[HSE03] orthorhombic AgAlSeS (I2_12_12_1) (remark: doubtful: it includes the strain energy of another functional's geometry): enthalpy of mixing ΔH_mix from the I-42d end members AgAlSe2 and AgAlS2 = 5.975 meV atom⁻¹